Calculations on a (110)-oriented surface of PbHfO3 (#12) (film 11.2 angstroms in thickness) with rev-vdW-DF2 yield an ionization potential of 5.11 eV.

Calculations on the (10-11) surface of LaYO3 (P6/mmm) (4.0 Å film) with PBEsol yield an ionization potential of 4.04 eV.

With HSEsol, we obtain for a (100)-oriented surface of Cu2GeSe3 (#36) (film 17.5 angstroms in thickness) an ionization potential of 5.39 eV.

Calculations on the (11-20) surface of MgPb2S2Se (P3m1) (6.1 Å film) with EV93 yield an ionization potential of 4.26 eV.

Calculations on a free-standing 2D crystal of HfTiSSe3 (#12) (2-layer-thick film) with r2SCAN+D3(BJ) yield an ionization potential of 5.67 eV.

With AM05, we obtain for a (010)-oriented surface of Y4N2Te3 (#12) (film 6.1 angstroms in thickness) an ionization potential of 3.58 eV.

Experiment gives InP (F-43m) an ionisation energy of 5.65 eV ((100) face, cleaned and annealed surface, UV photoemission). Calculations on a (100)-oriented surface of InP (#136) (film 10.8 angstroms in thickness) with HSE12s yield an ionization potential of 5.70 eV.

With r2SCAN, we obtain for a (311)-oriented surface of Li2O (#225) (film 9.7 angstroms in thickness) an ionization potential of 4.29 eV.

Calculations on a (010)-oriented surface of Ba2CaMoO6 (#12) (film 5.9 angstroms in thickness) with r2SCAN (remark: doubtful) yield an ionization potential of 4.93 eV.

With PBEsol, we obtain for a (010)-oriented surface of InAl4PAs4 (#8) (film 4.0 angstroms in thickness) an ionization potential of 5.62 eV.

Experimentally, BaO (Fm-3m) has an ionisation energy of 5 eV (photoemission threshold). With r2SCAN, we obtain for the (10-10) surface of NiAs-type BaO (P63/mmc) (6.5 Å film) an ionization potential of 2.01 eV.

With LDA, we obtain for the (11-20) surface of InGaAl3Sb5 (R3m) (6.6 Å film) an ionization potential of 4.91 eV.

With r2SCAN, we obtain for a (010)-oriented surface of Pb4SnS5 (#12) (film 8.3 angstroms in thickness) an ionization potential of 4.60 eV.

Calculations on a (111)-oriented surface of Cs2GeBr6 (#225) (film 12.3 angstroms in thickness) with PBEsol yield an ionization potential of 6.05 eV.

With HSE06, we obtain for the (100) surface of LaInOSe2 (P4/nmm) (4.1 Å film) an ionization potential of 5.86 eV.

Calculations on a (110)-oriented surface of Ga2PBi (#122) (film 8.3 angstroms in thickness) with WC yield an ionization potential of 4.63 eV.